Calculated properties

When HfN₈Ti₂WZr₄ (I4/mmm, No. 139) is calculated with DFT-PBEsol (remark: doubtful: it includes the strain energy of another functional's geometry), the excess enthalpy over a mechanical mixture of P4/mmm HfZr₂TiN₄ and P4/mmm WZr₂TiN₄ is -19.29 meV per atom.